Compound  Space group  Functional  Formation energy per atom [eV atom⁻¹]
Zn₁₆Sn₁₅TeO₄₈  P1  r2SCANh  -1.71
EuAg₇TiV₇O₈F₃₂  P1  DFT-r2SCAN  -2.64